Q: What does r²SCAN give for Y4MnOS6 (space group P63mc)?
A: The valence-band hole effective mass within the ab plane is 2.7 m_e and the effective mass of holes in the c direction is 1.8 m_e.